First-principles data

Crystal	Case	Theory	Hf-C distance (bond that the reaction breaks) [Å]	Hf-C Mayer bond order (bond that the reaction breaks)	H-O distance (bond that the reaction breaks) [Å]	H-O Mayer bond order (bond that the reaction breaks)	Hf-O distance (bond that the reaction forms) [Å]	Hf-O Mayer bond order (bond that the reaction forms)
reactant complex of the gas-phase reaction Hf(MeCp)2(CH3)2 + Si(OH)2(OSiH3)2 → Hf(OSi(OH)(OSiH3)2)(MeCp)2(CH3) + CH4	singlet; second reactant: a molecular model of a geminal silanol; surface modeled: silica	ωB97X-D3(BJ)	2.28	1.02	0.97	0.88	4.07	0.00